At the r2SCAN+rVV10 level, SmHCl2 (R3m) shows a ΔH_f of -2.12 eV per atom.
At the r2SCAN+rVV10 level, C7H14Cl2O3 (Pmn21) shows a chlorine 3p occupation number per atom of 5.1 and a normalized first moment of the occupied Cl 3p projected density of states about the VBM of -2.47 eV.